According to r²SCAN+rVV10, the band of the O-H stretch of hydrogen-bonded OH bonded to Si (the higher in wavenumber of 2 such; one mode per cell) at the reacting site before the step O-Ru(C5H5)(CO)2* + H2O → O-Ru(OH)(CO)2* + CpH (earlier: RuCpEt(CO)2 binds at O-H and loses Et as C2H6) on SiO2(101) (α-cristobalite, 4.9 single silanols/nm²) (1.6 nm² cell) (remark: such values missed their lab check in r2SCAN+rVV10) has a harmonic vibrational frequency of 3625 cm^-1 and a harmonic wavenumber with deuterium substituted for hydrogen of 2641 cm^-1.